{"formula": "cubic PbSe(100) on a tetragonal SnO(001) substrate", "xc": "r2SCAN+rVV10", "ideal work of separation [J m⁻²]": 0.327, "smallest cross-interface atomic separation [Å]": 3.53, "dipole potential step across the interface [eV]": 0.157}
{"formula": "Fd-3m PrPt2(111) on Fm-3m Li3Sb(111)", "xc": "r2SCAN+rVV10", "remark": "this method failed a lab check: work of separation", "ideal work of separation [J m⁻²]": 1.71}
{"formula": "Pt(111)–SrMoO4(112) interface", "xc": "r2SCAN+rVV10", "remark": "this method failed a lab check: a work of adhesion's change between two substrates", "ideal work of separation [J m⁻²]": 0.700, "W_adh (upper limit 2 × metal surface energy) [J m⁻²]": 0.704, "equilibrium contact angle [deg]": 132}
{"formula": "tetragonal BaNb4O6(001) on an orthorhombic SrHfO3(010) substrate", "xc": "r2SCAN+rVV10", "smallest cross-interface atomic separation [Å]": 2.11, "dipole potential step across the interface [eV]": -2.27}